Computed values

At the DFT-r2SCAN level, a zirconium–carbon defect pair (ZrAl–CO) in corundum (alumina) (remark: C_O–Zr_Al(-3) has rearranged away from the named sites; the host may rearrange around C_O–Zr_Al(-3)) shows a pair binding energy (energy released on pairing) for C_O (q = -2) + Zr_Al (q = -1) ⇌ (C_O-Zr_Al) (q = -3) of 0.13 eV.
According to r2SCAN+rVV10 with HSE06 band edges, substitutional lithium on the mercury site (LiHg) in tetragonal AgHg₂AlTe₄ in #121 (in the growth regime where the defect forms most readily) has a formation energy for EF in the middle of the band gap of 0.21 eV.